DFT results

When Os on Sn's site in rutile SnO2 (P42/mnm) (charge +1, spin 3/2, about D2h symmetry, nucleus: Sn with 6 O at 2.05 to 2.13 Å, 3.74 Å from the atom with the most spin, mean of 4 alike) is calculated with DD-PBE0 on HSE06 geometries (remark: the isotropic part lacks core polarization), the isotropic ¹¹⁹Sn hyperfine coupling a is -21.0 MHz and the axial ¹¹⁹Sn hyperfine coupling b (A∥ = a + 2b) is -1.55 MHz.